{"formula": "Ru", "sg": "P63/mmc", "case": "free-standing 0.99 nm diameter [0001] nanowire, 24 atoms per repeat", "xc": "r2SCAN", "remark": "this method missed its lab check on elements' work functions; magnetic here, unlike the bulk, perhaps spuriously", "workfunction ϕ [eV]": 4.34}
{"formula": "initially bare Cu(110), after adsorbing 1.4 N per nm²", "case": "0.72 nm² cell", "xc": "RPBE//r2SCAN+rVV10", "remark": "r2SCAN+rVV10 missed its lab check on level shifts", "vacuum level relative to the Fermi level [eV]": 4.46, "Φ(modified) − Φ(unmodified) [eV]": 0.16}
{"formula": "initially bare Al(111), after adsorbing 7.3 F per nm²", "case": "0.83 nm² cell", "xc": "RPBE//r2SCAN+rVV10", "remark": "a rebuilt layer, which a real surface needn't reach; r2SCAN+rVV10 missed its lab check on level shifts", "vacuum level relative to the Fermi level [eV]": 4.58, "Φ(modified) − Φ(unmodified) [eV]": 0.56}
{"formula": "atomic C adlayer on Mo(111)", "case": "slab area 1.2 × 10⁻¹⁴ cm² per cell", "xc": "rev-vdW-DF2", "work function Φ at 0.8 nm⁻² [eV]": 4.30, "mean atoms-in-molecules (Bader) net charge per adsorbate at 0.8 per square nanometre [e]": -1.20}